Simulation summary

Nb$_3$C$_3$Sb (space group #123) by DFT-r2SCAN -> ρ 7.40 g/cm³, energy above the convex hull of competing phases 281 meV per atom, cohesive energy of the solid 6.65 eV per atom, N(E$_F$) 0.39 per eV per atom